Simulation summary

At the r2SCAN+rVV10 level, Fr3GaO3 [C2/m] shows an electron effective mass along an axis tilted 5 degrees from [10−1] of 0.30 m₀ and an electron effective mass perpendicular to that direction of 0.25 m₀.
According to r2SCAN+U, ZnAlVO4 [Imma] has an effective mass of electrons along the crystallographic b axis of 2.4 m₀ and an effective electron mass in the a direction of 4.7 m₀.
At the r2SCAN+rVV10 level, C14H21NO3 [#4] shows an effective mass of electrons along the crystallographic b axis of 4.9 m₀ and an effective electron mass in the a direction of 27 m₀.
At the r²SCAN level, Ba3YRu2O9 [P63/mmc] shows an ab-plane effective electron mass of 6.6 m₀.
According to r2SCAN+rVV10, C16H19BrN2O2 [#4] has an effective electron mass in the a direction of 1.7 m₀ and an effective mass of electrons along the crystallographic b axis of 39 m₀.
At the r2SCAN+U level, Ce2 O4 Se1 Si1 [#57] shows an effective mass of electrons along the crystallographic b axis of 29 m₀.
At the r²SCAN level, Ba1 Nd2 O10 Ti3 [#63] shows an effective electron mass in the a direction of 0.44 m₀ and an electron effective mass me* along the c direction of 0.51 m₀.
According to r²SCAN, Ag1 Cu1 F4 [#140] has an ab-plane effective electron mass of 3.3 m₀ and an electron effective mass me* along the c direction of 1.0 m₀.
According to r2SCAN+rVV10, O3 Sb1 Tl1 [#182] has an ab-plane effective electron mass of 2.6 m₀ and an electron effective mass me* along the c direction of 0.96 m₀.
According to r²SCAN, K3MnO3Se [R3c] has an ab-plane effective electron mass of 40 m₀ and an electron effective mass me* along the c direction of 18 m₀.
At the r2SCAN+rVV10 level, Na1 Np2 Rb3 Se6 [#12] shows an effective electron mass in the a direction of 26 m₀ and an effective mass of electrons along the crystallographic b axis of 28 m₀.
At the r²SCAN level, Ca2 Ge7 O16 [#117] shows an ab-plane effective electron mass of 0.40 m₀ and an electron effective mass me* along the c direction of 0.39 m₀.